| Formula | Space group | Theory | Remark | Total magnetic moment per atom [μB/atom] |
|---|---|---|---|---|
| CuGe2Ta | P4/nmm | r2SCAN | - | 0.00 |
| GeMg2N2 | P42/mbc | PBEsol | - | 0.00 |
| Pu2BeSi3 | Fmmm | r2SCAN | - | 0.00 |
| BCCoTh | P4/nmm | r2SCAN | - | 0.00 |
| Ti3NiAl2C | Fd-3m | r2SCAN | - | 0.00 |
| Co3Sn4 | C2/m | r2SCAN | - | 0.00 |
| InVO2 | C2/m | r2SCAN | the magnetic order is undecided | 0.45 |
| Fe7Ta6 | R3m | r2SCAN | - | 0.18 |
| AlOZr3 | Cmcm | r2SCAN | - | 0.00 |
| CdHgMg2Se4 | Pmn21 | r²SCAN+rVV10 | - | 0.00 |
| BaBi2Cd | I4/mmm | r2SCAN | - | 0.00 |
| MnO4V | Imma | r²SCAN+U | - | 0.00 |
| AsPdTl2 | R3m | r²SCAN+rVV10 | - | 0.00 |
| Ga9Ni2Sc3 | Immm | r2SCAN | - | 0.00 |
| GdCuSn | P63mc | r2SCAN | - | 0.00 |
| Nd5NiS4 | C2/m | r2SCAN | 4f moments left out | 0.00 |
| Er4O4S3 | Amm2 | r2SCAN | 4f moments left out | 0.00 |
| CoYZn11 | C2/m | r²SCAN+rVV10 | - | 0.00 |
| matlockite-type BaFI | - | r2SCAN | - | 0.00 |
| CaCuGa | C2/m | r2SCAN | - | 0.00 |
| Al4O9V2 | P-3c1 | r²SCANh | - | 0.00 |
| ordered Ta0.25Nb0.75 | Pm-3n | r2SCAN | - | 0.00 |
| Hg4MnSTe4 | I-4 | r²SCAN+rVV10 | - | 0.00 |
| grossite (Al4CaO7) | - | HSE06 | - | 0.00 |